Task: estimate the r2SCAN meta-GGA result for Bi12 C15 Hf21 O1 in P31m (NSP calculation).
Answer: density 11.91 g/cm3, cohesion energy 6.55 eV atom⁻¹ and total DOS at the Fermi energy 0.244 per eV per atom

Q: What does r2SCAN meta-GGA give for As4 C6 Zr9 in P-3m1?
A: The B0 is 176 GPa.